Calculated properties

compound & space group & system & functional & remark & result \\
\hline
beta-Ga2O3 & C2/m & Sn on Ga's site next to Zn on Ga's site, charge 0, on the Ga site with 6 O at 1.94 to 2.07 Å, atom: Sn with 6 O at 1.99 to 2.12 Å, part of the defect & HSE06 ΔSCF on r²SCAN geometries & such values missed their lab check, which had only other elements & Sn 3d core-level binding energy shift relative to substitutional Sn on the Ga site in charge state +1 -0.50 eV \\
bixbyite In2O3 & Ia-3 & Mg on In's site next to Sn on In's site, charge 0, on the In site with 6 O at 2.13 to 2.23 Å and the In site with 6 O at 2.18 Å, atom: Sn with 6 O at 2.06 to 2.11 Å, part of the defect & PBEsol ΔSCF on r²SCAN geometries & such values missed their lab check, which had only other elements & Sn 3d core-level binding energy shift relative to substitutional Sn on the In site in charge state +1 -0.43 eV \\